First-principles data

Cs2NaCaBr5 [Cmc21, no. 36]
functional: r2SCAN+rVV10 shifted to the HSE06 gap
direct absorption edge (α = 1 μm⁻¹): 5.45 eV
calculated onset energy in excess of the band gap Eg: 0.09 eV
direct absorption edge (α = 10 μm⁻¹): 6.36 eV
direct optical absorption coefficient α at λ = 589 nm: 0.00 per μm
theoretical maximum power conversion efficiency of a 0.5 μm thick solar cell from direct absorption: 0.0 %

Sr2BeGe2O7 [P-421m]
functional: r2SCAN shifted to the HSE06 gap
direct absorption edge (α = 1 μm⁻¹): 5.78 eV
calculated onset energy in excess of the band gap Eg: 0.19 eV
direct absorption edge (α = 10 μm⁻¹): 6.49 eV
direct optical absorption coefficient α at λ = 589 nm: 0.00 per μm
theoretical maximum power conversion efficiency of a 0.5 μm thick solar cell from direct absorption: 0.0 %

Cs5TaO4Cl2 [Amm2, no. 38]
functional: r2SCAN+rVV10 shifted to the HSE06 gap
direct absorption edge (α = 1 μm⁻¹): 6.01 eV
calculated onset energy in excess of the band gap Eg: 0.67 eV
direct absorption edge (α = 10 μm⁻¹): 6.71 eV
direct optical absorption coefficient α at λ = 589 nm: 0.00 per μm
theoretical maximum power conversion efficiency of a 0.5 μm thick solar cell from direct absorption: 0.0 %

C7H7FN2S [P21/c, no. 14]
functional: r2SCAN+rVV10 shifted to the HSE06 gap
direct absorption edge (α = 1 μm⁻¹): 4.50 eV
calculated onset energy in excess of the band gap Eg: 0.03 eV
direct absorption edge (α = 10 μm⁻¹): 4.55 eV
direct optical absorption coefficient α at λ = 589 nm: 0.00 per μm
theoretical maximum power conversion efficiency of a 0.5 μm thick solar cell from direct absorption: 0.0 %